Calculated properties

| Crystal | Space group | Functional | Remark | Result |
|---|---|---|---|---|
| FrVS2O8 | P-3, trigonal | r2SCAN+U | - | effective density of states at the valence band edge at 300 K 5.6e+20 cm^-3; valence-band separation E_v1 − E_v2 within the VBM spin channel 0.10 eV; energy distance to the opposite-spin VBM 1.56 eV |
| InMgKCl4 | P21/m, monoclinic | r2SCAN+rVV10 | - | electron effective mass 0.96 m₀ |
| Zn3Ag4CaSr2 | P-4m2, tetragonal | r²SCAN | - | Sr-4d N(E_F) per eV per Sr atom 0.71; Ca-3d N(E_F) per eV per Ca atom 0.65; Ag-4d N(E_F) per eV per Ag atom 0.035; Zn-3d N(E_F) per eV per Zn atom 0.005 |
| pyrite-type CdS2 | - | r²SCAN | - | electron DOS mass m_de 2.4 m₀; N_C (300 K) 9.2e+19 cm^-3; energy separation between the two lowest conduction bands 0.64 eV; hole effective mass 0.58 m₀; m_dh* 1.5 m₀; effective density of states at the valence band edge at 300 K 4.6e+19 cm^-3 |
| Tl2CsF3 | Pmc21, orthorhombic | r2SCAN+rVV10 | - | Bader partial charge averaged over Cs sites 0.90 e; Bader partial charge averaged over Tl sites 0.75 e; Bader partial charge averaged over F sites -0.80 e |
| PaIn2LiS6 | R3, rhombohedral | r²SCAN | - | electron effective mass in the ab plane 12 m₀; effective electron mass in the c direction 7.4 m₀ |
| Zn3AuLa2 | Pmm2, orthorhombic | r²SCAN | - | La-5d N(E_F) per eV per La atom 1.37; La-4f N(E_F) per eV per La atom 0.16; Au-5d N(E_F) per eV per Au atom 0.059; Zn-3d N(E_F) per eV per Zn atom 0.011 |
| PtNiBa2N | P4/mmm, tetragonal | r²SCAN | metallic, and in good metals electrons carry most of the heat | B/G ratio 2.28; longitudinal sound velocity 3.77 km s⁻¹; sound velocity v_T (shear mode) 1.98 km s⁻¹; Debye velocity 2.22 km s⁻¹; Debye temp. 233 K; minimum lattice thermal conductivity κ_min 0.54 W m-1 K-1 |